Calculated properties

Within r²SCAN, an O atom (bonded to 1 Ga and 2 Zn; 3.85 Å from the defect) at interstitial H (charge +1; as a hydroxyl; nearest metals In at 2.3 Å, Zn at 2.4 Å, Zn at 2.4 Å, Ga at 2.7 Å and In at 2.8 Å) in melt-quenched amorphous InGaZnO4 (quench rate 3 K/ps) (remark: not checked against measurements; a learned potential made the glass; includes a lasting rearrangement of the glass; without the cell's charged background, about 0.2 eV higher per unit of positive charge; with the core hole its sign may differ) is found to have an O 1s binding energy shift in the initial-state approximation, relative to the O mean in the pristine film of -0.37 eV and an initial-state O 1s core-level shift (CLS) from the same atom's binding energy in the pristine structure of -0.07 eV.